Computed values

HfTe₄ (P4/mcc), (110) surface, 13.8 Å thin film by r²SCAN → workfunction 4.6 eV
Pb₇S₅SeTe (Imm2), neutral sulfur-site vacancy (V_S) (site 2 of 5), 28 atoms per supercell, pure elements as reference by HSE06 (remark: doubtful: it includes the strain energy of another functional's geometry) → defect formation energy 2.3 eV
CoHfSi₃ (Cmmm), (100) surface, 7.6 Å thin film by HISS (remark: doubtful: it includes the strain energy of another functional's geometry) → surface energy 2.2 J/m²
ZrSnSiGeO8 (I-4m2) by BLYP → hole effective mass mh* harmonically averaged over directions 2.777 mₑ, GH 70.24 GPa, Young's modulus E in the Hill approximation 182.7 GPa, elastic constant C11 273.1 GPa, elastic constant C12 33.77 GPa, elastic constant C13 109.6 GPa
In₇P₂Sb₅ (Cm), neutral indium-site vacancy (V_In) (site 7 of 7), 42 atoms per supercell by GGA-PBEsol (remark: doubtful: the moment doesn't fit the electron count, so bands are partly filled on this k-mesh) → cell spin magnetic moment 0.701 Bohr magnetons, largest local magnetic moment (spin contribution) 0.161 Bohr magnetons
B1 silver monofluoride by r²SCAN → density of states N(E) averaged over approximately EF ± 0.2 eV 0.510 states/eV per atom, Fermi velocity averaged over the Fermi surface 1.585 10⁵ m/s
AgSi₂SrZn (I4̄m2) by GGA-PBEsol → density of states N(E) averaged over approximately EF ± 0.2 eV 0.232 states/eV per atom, GH 52.29 GPa, Young's modulus E in the Hill approximation 128.6 GPa, elastic constant C11 143.2 GPa, elastic constant C12 35.13 GPa, elastic constant C13 50.79 GPa
ordered In₀.₅Ga₀.₅Se (P3m1), bismuth dopant on a selenium site (Bi_Se) (site 4 of 4), on 1 of 16 sublattice sites by LDA (remark: doubtful: the moment doesn't fit the electron count, so bands are partly filled on this k-mesh) → cell spin magnetic moment 0.556 Bohr magnetons, largest local magnetic moment (spin contribution) 0.118 Bohr magnetons